Calculated properties

* cubic ordered In<sub>0.75</sub>Al<sub>0.25</sub>As (P-43m, #215), Mn dopant on an In site, ordered alloy: DD-RSH-CAM (remark: not converged with the cell's size; spin-orbit coupling matters here, and is left out; may be too deep; less sure for a partly filled d or f shell; this method missed its lab check) trap level E<sub>t</sub> − E<sub>v</sub> (1−/0) 0.06 eV, trap depth E<sub>c</sub> − E<sub>t</sub> (1−/0) 1.09 eV
* Dy2O3 (Ia-3), Ca on Dy's site, on the 8a site with 6 O neighbours at a mean 2.28 Å: DD-RSH-CAM (remark: the host's gap may be too wide; this method missed its lab check; 4f levels left out) trap level E<sub>t</sub> − E<sub>v</sub> (1−/1+) 1.73 eV, trap depth E<sub>c</sub> − E<sub>t</sub> (1−/1+) 4.99 eV
* Ga7AlAs8 (F-43m), K on Ga's site, an ordered alloy, on the 24g site with 4 As neighbours at a mean 2.46 Å: r²SCAN with HSE06 band edges (remark: spin-orbit coupling matters here, and is left out) trap level E<sub>t</sub> − E<sub>v</sub> (2−/1−) 0.87 eV, trap depth E<sub>c</sub> − E<sub>t</sub> (2−/1−) 0.61 eV
* an adatom of Re on free-standing monolayer 2H-WSe2: r²SCAN+rVV10 (remark: the same atoms are lower as another defect; such values missed their lab check) trap level E<sub>t</sub> − E<sub>v</sub> (0/1+) 0.29 eV, trap depth E<sub>c</sub> − E<sub>t</sub> (0/1+) 1.41 eV, (+1/0) charge transition level relative to the vacuum level -5.05 eV, trap level E<sub>t</sub> − E<sub>v</sub> (1−/0) 1.07 eV, trap depth E<sub>c</sub> − E<sub>t</sub> (1−/0) 0.63 eV, (0/-1) charge transition level relative to the vacuum level -4.27 eV
* cubic ordered In<sub>0.25</sub>Al<sub>0.75</sub>As (P-43m, #215), Ta dopant on an Al site, ordered alloy: HSE06 (remark: spin-orbit coupling matters here, and is left out; less sure for a partly filled d or f shell) trap level E<sub>t</sub> − E<sub>v</sub> (1+/2+) 0.37 eV, trap depth E<sub>c</sub> − E<sub>t</sub> (1+/2+) 1.78 eV, trap level E<sub>t</sub> − E<sub>v</sub> (0/1+) 1.03 eV, trap depth E<sub>c</sub> − E<sub>t</sub> (0/1+) 1.12 eV
* inverse spinel zinc orthostannate (P4<sub>1</sub>22, #91), F dopant on an O site, occupying Wyckoff position 8d, a site with 3 Zn and 1 Sn contacts averaging 2.04 Å: DD-RSH-CAM + a hydrogenic model with r²SCAN's band mass (remark: the host's gap may be too wide; this method missed its lab check) trap level E<sub>t</sub> − E<sub>v</sub> (0/1+) 4.75 eV, trap depth E<sub>c</sub> − E<sub>t</sub> (0/1+) 0.03 eV
* beta-Si3N4 (P63/m), Ge on Si's site next to Hf on Si's site, net spin 1 μB at charge -1 and 0 μB at charge -2, in a metastable form at charge -2: HSE06 (remark: one charge is never the lowest (negative U)) trap level E<sub>t</sub> − E<sub>v</sub> (2−/1−) 5.06 eV, trap depth E<sub>c</sub> − E<sub>t</sub> (2−/1−) 0.71 eV
* β-gallium(III) oxide, In-Ga pair (In<sub>Ga</sub>–Ga<sub>i</sub>), minimum-energy configuration at every charge state: r2SCAN (remark: not checked against measurements) trap level E<sub>t</sub> − E<sub>v</sub> (1+/3+) 2.65 eV, rate of change with pressure of E<sub>T</sub> − E<sub>V</sub> for the (+3/+1) level 31 meV/GPa, d[E<sub>C</sub> − ε(+3/+1)]/dP 14 meV/GPa